## Y-substituted polar orthorhombic ZrO2 with Y on 6.25% of cation sites and 1.56% of the O sites vacant to compensate it, (111) film, +1% biaxial strain, Zr30Y2O63 SQS cell, homogeneous polarization switching via the tetragonal phase
LDA results
remark: the same calculation in r2SCAN+rVV10 missed its lab check; real films switch at far lower fields
forward-switching intrinsic Ec, from the steepest gradient of the energy–polarization path: 7.2 MV/cm
intrinsic switching field from the maximum slope of the energy path, backward: 6.3 MV/cm